* NbB deposited on Ge(001): r2SCAN interfacial energy 1.64 J m-2
* Cr3Si deposited on Ge(110): r2SCAN interfacial energy 1.71 J m-2
* Ga deposited on GaAs(110): r2SCAN interfacial energy 0.67 J m-2
* Cd on In2AsP(001): r2SCAN interfacial energy 0.47 J m-2